With r2SCAN+rVV10+SOC, we obtain for Y2LuLaO6 (Pm, no. 6) (uniaxial [100] strain of -0.5%) an elastic strain energy of 0.133 meV atom⁻¹ and a σ (uniaxial, tension positive) of -0.615 GPa.
With HSE, we obtain for NiAs-type VS (P63/mmc) a wavenumber of the lowest-lying optical phonon at the Brillouin zone centre (negative if imaginary) of 180.2 1/cm.
Calculations on LiAlS2 (lithium aluminum disulfide) (I-42d, no. 122) with PET-OMat-S+D3(BJ) (machine-learned potential) yield a V/N of 19.1 A^3/atom.
Calculations on WMo5 (C2/m) with r²SCAN yield a crystal density of 11.71 g cm⁻³, an average nearest-neighbor distance of 2.728 Å, an a-axis length of 9.462 Å, a b of 4.457 Å, a lattice parameter c of 5.469 Å and a β (conventional cell) of 125.3 °.